DFT results

Zr2TiSi2 (space group P4/mbm), substitutional vanadium impurity at the Ti site, 1/6 substitution
functional: r2SCAN
lattice parameter a: 6.832 Å
cell length c: 3.762 Å
average distance from the impurity site to the 4 nearest atoms: 2.683 Å
relative change in volume per atom: -0.704 %

Ga2Al3As2Sb3 (space group R3m), (11-20) facet, 4.2 Å thick layer
functional: TASK
computed E_gap: 2.30 eV

RhPdBi4 (space group P4/mmm)
functional: PET-OMat-S (machine-learned potential)
volume: 26.2 A^3/atom

ZrPtGe (space group P63mc), (11-20) facet, 4.3 Å thick layer
functional: HSE06
vacuum work function: 4.47 eV

ordered Mg0.5Cd0.5S (space group R3m), (11-20) facet, 4.1 Å thick layer
functional: TASK
IP: 6.55 eV

HfTi5In6 (space group Immm), (001) facet, 12.6 Å thick layer
functional: r2SCAN+SOC
vacuum work function: 4.16 eV

In2SiO5 (space group P-1), neutral O vacancy (site 9 of 10), 32-atom cell
functional: HSE06
mean outward relaxation of the nearest neighbours around the defect: -0.060 Å
greatest distance moved by any host atom: 0.590 Å

InGa4BAs6 (space group P-4m2), neutral vacancy on the As sublattice (next to 2 B and 2 Ga), 24-atom simulation cell
functional: r2SCAN
net spin magnetic moment per cell: 1 μB
maximum site-projected spin moment: 0.234 μB

ordered Hf0.5Ti1.5Al (space group P-3m1), substitutional Nb impurity at the Hf site, 1/6 substitution
functional: r2SCAN
substitutional energy: 0.01 eV

MnRh3Pt (space group P21/m)
functional: PET-OMat-S (machine-learned potential)
remark: not the ground state; without LO-TO splitting
highest Γ-point phonon frequency: 243 cm⁻¹

Ag2AuGaF6 (space group C2/m), (010) facet, 17.1 Å thick layer
functional: HSE06
average nearest-neighbour interatomic distance: 1.992 Å
slab thickness d between the centres of the outermost atoms: 15.84 Å
minimum interatomic distance: 1.864 Å

BiVO4 (space group C2)
functional: TASK
computed smallest direct gap: 3.624 eV